First-principles data

Ba1 In1 Rh2 in P63/mmc, (10-10)-oriented surface, 4.0 Å thick by r2SCAN meta-GGA -> average distance from each atom to its closest neighbor 2.679 Å, film thickness measured between the outermost atomic centers 3.753 Å, minimum nearest-neighbour distance 2.658 Å
Sc2BiSbO8 in Cmmm, (010) surface, 10.4 Å film by HSE06 hybrid DFT -> average distance from each atom to its closest neighbor 2.017 Å, film thickness measured between the outermost atomic centers 9.570 Å, minimum nearest-neighbour distance 1.937 Å
TiIr2In in P4/mmm, (110) surface, 4.2 Å film by r2SCAN meta-GGA -> average distance from each atom to its closest neighbor 2.636 Å, film thickness measured between the outermost atomic centers 2.415 Å, minimum nearest-neighbour distance 2.527 Å
Ca2 Ge1 Zn3 in Pmc21, (110)-oriented surface, 7.6 Å thick by r2SCAN meta-GGA -> average distance from each atom to its closest neighbor 2.669 Å, film thickness measured between the outermost atomic centers 6.479 Å, minimum nearest-neighbour distance 2.431 Å
S4 Sn1 Te1 in C2/m, sheet, 3-layer-thick film by HSE06+D3 -> average distance from each atom to its closest neighbor 2.579 Å, thickness between the outermost atoms 15.33 Å, mean interlayer distance 6.161 Å
hexagonal CsVCl3 in P63/mmc, (11-20) surface, 7.2 Å film by HSE06 hybrid DFT (remark: not the ground state) -> average distance from each atom to its closest neighbor 2.673 Å, film thickness measured between the outermost atomic centers 6.614 Å, minimum nearest-neighbour distance 2.453 Å
β-bismuth(III) fluoride, (100)-oriented surface, 6.5 Å thick by HSE06 hybrid DFT -> average distance from each atom to its closest neighbor 2.100 Å, film thickness measured between the outermost atomic centers 5.827 Å, minimum nearest-neighbour distance 2.036 Å
Ag2 Au3 In2 in C2/m, (001)-oriented surface, 13.2 Å thick by DFT (PBEsol) -> average distance from each atom to its closest neighbor 2.816 Å, film thickness measured between the outermost atomic centers 11.66 Å, minimum nearest-neighbour distance 2.756 Å
Ag1 Al2 Co1 in I-4m2, (100)-oriented surface, 9.1 Å thick by r2SCAN meta-GGA -> average distance from each atom to its closest neighbor 2.510 Å, film thickness measured between the outermost atomic centers 7.684 Å, minimum nearest-neighbour distance 2.411 Å
Ag3 Cu4 in Cm, (010)-oriented surface, 4.1 Å thick by r2SCAN meta-GGA -> average distance from each atom to its closest neighbor 2.499 Å, film thickness measured between the outermost atomic centers 3.129 Å, minimum nearest-neighbour distance 2.337 Å
C1 Hf2 N4 in P-3m1, (10-11)-oriented surface, 8.5 Å thick by HSE06 hybrid DFT -> average distance from each atom to its closest neighbor 1.705 Å, film thickness measured between the outermost atomic centers 7.239 Å, minimum nearest-neighbour distance 1.218 Å
Fe1 Hf2 Pt1 Sb2 in I-42d, (110)-oriented surface, 4.4 Å thick by DFT (PBEsol) -> average distance from each atom to its closest neighbor 2.483 Å, film thickness measured between the outermost atomic centers 2.653 Å, minimum nearest-neighbour distance 2.303 Å